{"compound": "wurtzite AlN", "space_group": "P63mc", "system": "C on N's site next to a vacancy of N, charge -1, spin 1/2, about Cs symmetry", "method": "DD-PBE0 on HSE06 geometries", "total aluminum spin population [electrons]": 0.72, "total carbon spin population [electrons]": 0.00, "total nitrogen spin population [electrons]": 0.28}
{"compound": "sapphire (alumina)", "system": "Zr atom occupying an Al lattice site (Zr_Al), q = 0, S = 1/2, approximately C1 symmetry", "method": "r2SCAN on HSE06 geometries", "total aluminum spin population [electrons]": 0.03, "total oxygen spin population [electrons]": 0.27, "total zirconium spin population [electrons]": 0.70}
{"compound": "silicon (Si)", "system": "defect pair of Al at a substitutional site and the O interstitial (Al_Si–O_i), charge state 0, total spin 1/2, point group approx. Cs", "method": "r2SCAN on HSE06 geometries", "remark": "this charge is never the stable one; probably depends on the cell's size; sensitive to the k-mesh", "total aluminum spin population [electrons]": 0.09, "total oxygen spin population [electrons]": 0.02, "total silicon spin population [electrons]": 0.89}
{"compound": "alpha-quartz silica", "space_group": "P3_221", "system": "defect pair of an Al atom occupying a Si lattice site and a F atom occupying an O lattice site (Al_Si–F_O), q = +1, S = 1/2, approximately C1 symmetry", "method": "PBEsol on HSE06 geometries", "remark": "HSE06, which gave the structure, may spread the hole too far", "total aluminum spin population [electrons]": -0.01, "total fluorine spin population [electrons]": 0.00, "total oxygen spin population [electrons]": 1.02, "total silicon spin population [electrons]": -0.01}
{"compound": "argutite (germanium dioxide)", "system": "Al atom occupying a Ge lattice site (Al_Ge), charge state 0, total spin 1/2, point group approx. Cs", "method": "r2SCAN on HSE06 geometries", "total aluminum spin population [electrons]": -0.01, "total germanium spin population [electrons]": -0.04, "total oxygen spin population [electrons]": 1.04}
{"compound": "monoclinic hafnium oxide", "space_group": "P2_1/c", "system": "defect pair of an Al atom occupying a Hf lattice site and a N atom occupying an O lattice site (Al_Hf–N_O), +1 charge state, spin-1/2, at the O site with 3 Hf neighbors at an average distance of 2.08 Å, near-C1 symmetry", "method": "HSE06", "remark": "this charge is never the stable one", "total aluminum spin population [electrons]": 0.00, "total hafnium spin population [electrons]": 0.00, "total nitrogen spin population [electrons]": 0.75, "total oxygen spin population [electrons]": 0.25}